| formula | method | remark | result |
|---|---|---|---|
| gas-phase reaction CdBr2 → CdBr + Br | a collision-limit estimate on CCSD(T)//PBE0-D3(BJ) | not checked against measurements | log10 of an upper bound on the high-pressure rate constant in s⁻¹ at 200 °C -19.5; log10 of an upper bound on the high-pressure rate constant in s⁻¹ at 300 °C -13.1; log10 of an upper bound on the high-pressure rate constant in s⁻¹ at 400 °C -8.6 |
| As_Se point defect in suspended monolayer 2H-MoSe<sub>2</sub> | rev-vdW-DF2 | a lower bound, as the guest's own compounds aren't counted; not checked against measurements | E<sub>form</sub> (neutral, Mo-rich, solid As reservoir) 0.71 eV; E<sub>form</sub> (neutral, Se-rich, solid As reservoir) 1.64 eV |